Calculated properties

When Rh on Mg's site in rutile MgF2 (P42/mnm) (with the pure elements as reservoirs) is calculated with HSE (remark: a hybrid suits this metal reservoir poorly; not checked against measurements), the formation energy with Fermi level in mid gap is 7.04 eV, the most stable charge with Fermi level in mid gap is 0.00 e, the formation energy with Fermi level at valence band top (charge +2) is 1.59 eV, the formation energy with Fermi level at valence band top (charge +1) is 2.39 eV, the formation energy with Fermi level at valence band top (charge 0) is 7.04 eV and the formation energy with Fermi level at valence band top (charge -1) is 13.72 eV. We ran r²SCAN with HSE06 band edges on a H dopant on an As site in ordered Ga₀.₈₇₅Al₀.₁₂₅As (F-43m) (ordered-alloy host, Wyckoff position 16e, coordinated by 4 Ga atoms (mean bond length 2.46 Å), growth limit most favourable to the defect, Δμ(H) = -0.71 eV, Δμ(As) = -0.9 eV vs. the elemental phases) (remark: not checked against measurements) and found that its formation energy with Fermi level in mid gap is 3.15 eV. When a C dopant on a Bi site in Bi1 Sb1 Te3 (P2/m) (ordered structure, atoms exchanged with the bulk elements) is calculated with r²SCAN+rVV10 with HSE06 band edges (remark: an unsure finite-size correction; not checked against measurements), the formation energy with Fermi level in mid gap is 4.65 eV and the most stable charge with Fermi level in mid gap is 0.00 e. When a Gd dopant on a Cd site in wurtzite cadmium(II) sulfide (P6₃mc) (μi = μi(pure element) for every species) is calculated with r²SCAN+rVV10 with HSE06 band edges (remark: the guest's 4f shell is frozen; not checked against measurements), the formation energy with Fermi level in mid gap is -3.32 eV and the most stable charge with Fermi level in mid gap is 1 e. When a Li dopant on an As site in monoclinic arsenic(III) selenide (Wyckoff site 4e with 3 Se neighbors at an average distance of 2.42 Å, chemical potentials set to those of the pure elements) is calculated with r²SCAN+rVV10 with HSE06 band edges (remark: not checked against measurements), the formation energy with Fermi level in mid gap is -0.72 eV and the most stable charge with Fermi level in mid gap is 0.00 e. When a Rh dopant on a Ga site in ordered Ga₀.₂₅Al₀.₇₅P (P-43m) (ordered structure, atoms exchanged with the bulk elements) is calculated with r²SCAN with HSE06 band edges (remark: not checked against measurements), the formation energy with Fermi level in mid gap is 2.11 eV and the most stable charge with Fermi level in mid gap is 0.00 e. We ran HSE on an interstitial Fe atom in ordered AlSb₀.₁₂₅As₀.₈₇₅ (F-43m) (ordered structure, atoms exchanged with the bulk elements) (remark: a lower state may be missing; a hybrid suits this metal reservoir poorly; not checked against measurements) and found that its formation energy with Fermi level in mid gap is 1.34 eV, its most stable charge with Fermi level in mid gap is 1 e, its formation energy with Fermi level at valence band top (charge +2) is 0.44 eV, its formation energy with Fermi level at valence band top (charge +1) is 0.51 eV and its formation energy with Fermi level at valence band top (charge 0) is 2.16 eV. We ran r²SCAN with HSE06 band edges on a Te dopant on a P site in zinc-blende gallium(III) phosphide (F-43m) (μi = μi(pure element) for every species) (remark: not checked against measurements) and found that its formation energy with Fermi level in mid gap is 1.01 eV and its most stable charge with Fermi level in mid gap is 1 e. When a Re dopant on a Ti site in rutile (titania) (μi = μi(pure element) for every species) is calculated with rev-vdW-DF2 with HSE06 band edges (remark: not checked against measurements), the formation energy with Fermi level in mid gap is 3.49 eV and the most stable charge with Fermi level in mid gap is 3 e. When an interstitial O atom in Bi3 Sb1 Te6 (R-3m) (ordered structure, atoms exchanged with the bulk elements) is calculated with r²SCAN+rVV10 with HSE06 band edges (remark: a lower state may be missing; not checked against measurements), the formation energy with Fermi level in mid gap is -0.75 eV and the most stable charge with Fermi level in mid gap is 0.00 e. When B on As's site in luzonite Ga3AlAs4 (P-43m) (an ordered alloy, with the pure elements as reservoirs) is calculated with HSE (remark: not checked against measurements), the formation energy with Fermi level in mid gap is 2.63 eV, the most stable charge with Fermi level in mid gap is -2 e, the formation energy with Fermi level at valence band top (charge -1) is 3.82 eV and the formation energy with Fermi level at valence band top (charge -2) is 4.30 eV. We ran rev-vdW-DF2 with HSE06 band edges on a Br dopant on an O site in rhombohedral LN (R3c) (μi = μi(pure element) for every species) (remark: not checked against measurements) and found that its formation energy with Fermi level in mid gap is 3.52 eV and its most stable charge with Fermi level in mid gap is 1 e.